1. SnGe2Se6 in C2/c, no. 15: MACE-MPA-0+D3(BJ) (machine-learned potential) softest optical mode frequency at q = 0 (negative if unstable) 35.17 cm-1
2. MoNi3 in I4/mmm, no. 139, using the MoPt3 cell parameters: MACE-MPA-0 (machine-learned potential) softest optical mode frequency at q = 0 (negative if unstable) -74.97 cm-1
3. CaMoSe4 in I41/a, no. 88, using the SrMoSe4 cell parameters: r²SCAN softest optical mode frequency at q = 0 (negative if unstable) 22.52 cm-1
4. TiMo3Ru4 in P-6m2: GGA-PBEsol softest optical mode frequency at q = 0 (negative if unstable) -85.62 cm-1